crystal, symmetry, functional, remark, result
InGaS₃, Cmc2₁, PET-MAD-S 1.6+D3(BJ) (machine-learned potential), without LO-TO splitting, highest-frequency Γ mode without LO–TO splitting 385 cm⁻¹
MgBeZn2Te4, R3m, DFT-PBEsol, -, hole effective mass (harmonic mean over directions) 0.285 m0; arithmetic mean of the Voigt and Reuss shear moduli 21.04 GPa; E_Hill 55.02 GPa; elastic stiffness constant C11 79.23 GPa; elastic stiffness constant C12 31.80 GPa